Formula; Space group; System; Functional; Remark; Result
MgO; -; Na(Mg)–N(O) center, in its lowest form at each charge; DD-r2SCAN; not checked against measurements; "(3+/0) defect level above the top of the valence band 1.58 eV; pressure coefficient of the energy separation from the VBM up to the (+3/0) level -33 meV/GPa; pressure coefficient of the depth of the (+3/0) charge transition level below the conduction band edge 98 meV/GPa"
an extra Ag atom in amorphous Ga2O3; -; charge +1, mean over cells; r2SCAN+rVV10 on r2SCAN geometries; "not checked against measurements; a learned potential made the glass; a lower path may be missing"; barrier to diffuse 10 Å from its lowest-energy site 2.69 eV
Cl/Si(100)-(2×1) (two Cl per dimer, one on each atom); -; one impact of a neutral 50 eV Kr atom, incident along the normal, on a line that passes 1.91 Å from Si 1.2 Å below the top and 0.14 Å from Si 2.5 Å below the top, slab at 0 K, depths below the host's highest atom, negative above it; r2SCAN molecular dynamics; one trajectory, not a mean; "instantaneous projectile kinetic energy (t = 38 fs) 47.74 eV; instantaneous projectile kinetic energy (t = 44.3 fs) 45.47 eV; instantaneous projectile kinetic energy (t = 58.2 fs) 23.40 eV; instantaneous projectile kinetic energy (t = 117 fs) 5.77 eV; instantaneous projectile kinetic energy (t = 316.2 fs) 2.80 eV; instantaneous projectile kinetic energy (t = 583.2 fs) 1.63 eV"
amorphous W60Si15C25; -; melt-quenched; DFT (PBEsol); a learned potential made the glass; N(EF) 0.48 states/(eV atom)
fifth transition state in the aqueous oxidation of the Ge-Si bond of GeH(OH)2-SiH3 (a cluster model of SiGe) by H2O2 with F⁻; -; "3 further explicit waters, etchant at 1 mol/L, its parts already together, multistep oxidation; at this point: Ge-O forms, O-O breaks and 2 H transfers"; ωB97M-V/SMD//B3LYP-D4; -; "Ge–Si(leaving group) Wiberg bond index 0.32; partial charge on the central Ge from IAO population analysis 0.66 e; leaving-silicon IAO charge 0.87 e; WBI of the forming Ge–O bond 0.16"
otherwise H-terminated diamond(001)-(2×1) surface; -; "reaction C2H4(g) → C2H4* (addition to dangling bonds; one C atom bonds to each site) at the two atoms of one dimer (bare C and bare C), 1.01 nm² cell"; transition-state theory on ωB97M-V//r2SCAN+rVV10; r2SCAN+rVV10 missed its lab check on barriers; "lg(r/s⁻¹) per free surface site, gas → TS, 1 Torr, 700 °C -6.6; lg(r/s⁻¹) per free surface site, gas → TS, 1 Torr, 900 °C -5.1; lg(r/s⁻¹) per free surface site, gas → TS, 1 Torr, 1100 °C -4.0"
O vacancy with added H near the amorphous HfO2/amorphous SiO2 interface; -; 5.5 Å into the amorphous HfO2 from interface 1; TASK; "one site in one model; shallow levels aren't counted; the passivant doesn't stay bonded at the defect"; "thermodynamically stable charge state with EF at the valence band maximum of amorphous HfO2 3 e; q at EF = E_CBM of amorphous HfO2 1 e"
inward diffusion of H at the Ni-terminated δ-Ni2Si(100) surface; -; axes b < a < c, the most weakly bound atom of an adsorbed layer of 9.6 H atoms/nm² (5 per cell), with the others left on the surface, from its most stable site on the surface to that up to 2.15 Å deep, no tunneling; RPBE + harmonic transition-state theory on rescaled rev-vdW-DF2 geometries and vibrations; "not checked against measurements; metastable, as a structure with two adatoms bonded lies lower"; "log10 k (k in s⁻¹) at 200 °C 0.5; log10 k (k in s⁻¹) at 300 °C 2.7; log10 k (k in s⁻¹) at 400 °C 4.3"
otherwise clean (110) surface of GaAs subjected to +3.0% strain in the surface plane; -; reaction CH3* + H* → CH4(g) (recombinative desorption) at two bonded surface atoms (Ga-CH3 and As-H), 1.44 nm² cell; RPBE//r2SCAN+rVV10; not checked against measurements; "E_rxn to fully separated products -0.60 eV; energy of reaction to the adsorbed products (desorption not included) -0.48 eV; desorption energy E_des (gaseous product) -0.12 eV"
rutile SnO2; P42/mnm; N on O's site next to N on O's site, charge -1, spin 1/2, about Cs symmetry, nucleus: Sn with 1 N at 2.01 Å and 5 O at 2.09 to 2.10 Å, 3.57 Å from the atom with the most spin; hybrid DFT (HSE06); the isotropic part lacks core polarization; "tin-119 hyperfine tensor eigenvalue with the smallest absolute value 21.7 MHz; intermediate-magnitude principal component of the tin-119 hyperfine interaction 22.7 MHz; principal ¹¹⁹Sn hyperfine coupling constant of largest magnitude 24.1 MHz"
Cu(111) (clean surface); -; "C atom (bonded to H and 2 C, and to Cu of the surface; one of 2 alike) of intact adsorbed tricarbonyl(1,3-cyclohexadiene)ruthenium, coverage 1.14 per nm²"; r2SCAN on r2SCAN+rVV10 geometries; "partly dissociated, with a bond stretched by over 18%; at best metastable, as a reacted form is lower"; "atoms-in-molecules (AIM) charge on C in the ground state -0.11 e; atoms-in-molecules (AIM) charge on C with the core vacancy present and its charge counted -1.25 e; core-hole-induced increase in the adsorbate's Bader electron count (overestimates CT) 0.79; initial-state C 1s CLS range over like atoms (max − min) 0.05 eV"
amorphous GeSe2 network; -; one CH4 molecule, at one cell's lowest site, centred 3.61 Å from the nearest atom of the undisturbed glass, closest contact H to Se 3.09 Å, at rest; r2SCAN+rVV10; a learned potential made the glass; "net charge of the molecule from Bader analysis -0.04 e; maximum bond length in the molecule 1.093 Å; max. atomic displ. (host atoms) 0.09 Å; deformation energy of the glass 0.00 eV"
Al3Nb; I4/mmm; vacancy-mediated migration of silver, on Al's site, paired with a vacancy of Al; DFT (r2SCAN); this method missed its lab check; diffusion activation energy at constant vacancy concentration 1.67 eV
diffusion of Mn along the Σ11 (113)[1-10] symmetric tilt GB in fcc Rh; -; -; DFT (PBEsol); the same calculation in r2SCAN missed its lab check; "diffusion barrier of the Mn_RhV_Rh pair along [1-10] 0.88 eV; diffusion barrier of the Mn_RhV_Rh pair along [33-2] 1.71 eV; Em of the Mn interstitial/interstitialcy along [1-10] 2.15 eV; Em of the Mn interstitial/interstitialcy along [33-2] 2.15 eV"
monoclinic ZrO2; P21/c; Mg on Zr's site next to Y on Zr's site, charge 0, spin 1/2, about C1 symmetry, nucleus: Zr with 7 O at 2.06 to 2.32 Å, 2.32 Å from the atom with the most spin; r2SCAN on HSE06 geometries; "the isotropic part lacks core polarization; in a test radical the isotropic part was over 25% off the all-electron value"; ⁹¹Zr dipolar hyperfine term T (A∥ = a_iso + 2T) -0.48 MHz
alpha-Al2O3; -; Mg(Al)–C(Al) center, charge +3, C1 symmetry, atom: the defect's C, with 3 O as neighbours; DFT (r2SCAN); the ground state's spin is unsure; "on-site force constant along the stiffest axis (all other atoms fixed) 70.0 eV/Å²; self-force constant along the middle principal axis with the rest of the lattice frozen 62.6 eV/Å²; on-site force constant along the softest direction (all other atoms fixed) 24.5 eV/Å²"
the reaction C2H6* → C2H5* + H* on Al/Cu-terminated θ-CuAl2(101); -; -; RPBE//rev-vdW-DF2; not checked against measurements; ΔE_rxn (species adsorbed separately) 0.40 eV
amorphous InGaO_x (In/Ga = 2/1); -; "O atom (bonded to 3 In; 2.36 Å from the defect) at interstitial H (charge -1; as H on metal; nearest metals In at 1.9 Å, In at 2.0 Å, In at 2.3 Å, Ga at 3.2 Å and In at 3.3 Å)"; HSE06 on r2SCAN geometries; "such values missed their lab check; a learned potential made the glass; usually not the lowest form at this charge; the sign means little, as η is near 1"; C_Q (e²qQ/h) of ¹⁷O -3.96 MHz
the third transition state in the aqueous cleavage of the Si-C bond of SiF3-CH2NH2 (a cluster model of a low-k film, as made or after a plasma) by HF2⁻; -; "3 further explicit waters, etchant at 1 mol/L, associative path; at this point: Si-C breaks and 3 H transfers"; ωB97M-V/SMD//B3LYP-D4; -; "Si–C(leaving group) Wiberg bond index 0.12; partial charge on the central Si from IAO population analysis 2.05 e; leaving-carbon IAO charge -0.61 e"
amorphous Ga-Zn oxide (Ga:Zn = 1:2); -; "O atom (bonded to 1 Ga and 3 Zn; 3.20 Å from the defect) at interstitial H (charge -1; as a hydroxyl; nearest metals Zn at 2.4 Å, Zn at 2.4 Å, Zn at 2.7 Å, Zn at 2.9 Å and Ga at 3.3 Å)"; LAK on r2SCAN geometries; "such values missed their lab check; a learned potential made the glass; metals trap two of the electrons, and in HSE06 such forms are almost never as stable as charge +1; includes a lasting rearrangement of the glass"; C_Q (e²qQ/h) of ¹⁷O 2.80 MHz
ZrO2:(Sc,Mo) in the polar Pca2₁ phase, on 12.5% and 6.25% of cation sites respectively; -; stress-free, one quasi-random Zr26Sc4Mo2O64 cell, uniform polarization reversal with oxygen crossing the cation planes, through Pbcm; DFT (r2SCAN); not checked against measurements; "ferroelectric switching barrier 155.7 meV per formula unit; energy of the switched state relative to the initial state, with the dopant sites unchanged 0.9 meV per formula unit; Ps = ΔP/2 along the c axis 73.8 μC cm⁻²"
amorphous SiO2 with 4.1 OH/nm²; -; band of the O-H stretch of OH bonded to Si (2 modes per cell) at the reacting site after the step O-H* + O-Ru(C5H5)* → (O)2Ru* + CpH (earlier: RuCp2 binds at O-H and loses Cp as CpH), 1.5 nm² cell; r2SCAN+rVV10; "one small patch, and a learned potential made the glass; the product may have lower forms"; "mean internuclear distance r of the bonds taking part in the stretch 0.960 Å; longitudinal Cartesian force constant between the bonded atoms 50.8 eV/Å²"
zinc blende Zn0.67Mg0.33O with S on 8.33% of the anion sites; -; stress-free, one quasi-random Zn32Mg16O44S4 cell; r2SCAN+rVV10; -; "effective coordination number of Zn 3.8; average bond distance of Zn to its bonded neighbors 1.992 Å; effective coordination number of Mg 4.0; average bond distance of Mg to its bonded neighbors 1.969 Å; effective coordination number of O 4.0; average bond distance of O to its bonded neighbors 1.975 Å"
reaction Pt(MeCp)(CH3)3(g) + 4 chd(g) → Pt(s) + MeCpH(g) + 4 C6H6(g) + 2 H2(g) + 3 CH4(g); -; MeCpH: 1-methylcyclopentadiene, chd: 1,3-cyclohexadiene; RPBE//rev-vdW-DF2; this method missed its lab check, putting depositions too far uphill; "reaction energy (electronic) -4.66 eV; reaction free energy at 200 °C with each gas at 1 bar -8.02 eV; reaction free energy at 300 °C with each gas at 1 bar -8.59 eV; reaction free energy at 400 °C with each gas at 1 bar -9.17 eV"